- Nb2W2CN [I-4m2]: r²SCAN intrinsic resistivity at 300 K 22.8 uOhm cm
- Sr2AgZn [P4/mmm]: r²SCAN intrinsic resistivity at 300 K 25.1 uOhm cm